Computed values

An O atom (bonded to 2 In and 1 Ga; 3.09 Å from the defect) at interstitial H (charge +1; as a hydroxyl; nearest metals Ga at 2.3 Å, In at 2.8 Å, In at 2.9 Å, In at 3.2 Å and In at 3.3 Å) in InGaZnO4 (amorphous, low density, 5.53 g/cm³) was studied in LAK on r²SCAN geometries (remark: such values missed their lab check; a learned potential made the glass; the sign means little, as η is near 1), where its oxygen-17 quadrupolar coupling C_Q equals 4.12 MHz.